DFT results

r²SCAN predicts that an O atom (bonded to 1 In, 1 Ga and 1 Zn at 1.89 to 2.07 Å) in amorphous InGaZnO4 (quenched sample no. 6, free of defects) (remark: such values missed their lab check; a learned potential made the glass) has a ¹⁷O quadrupole coupling constant (C_Q) of 4.94 MHz and a quadrupolar asymmetry parameter η_Q of 0.55.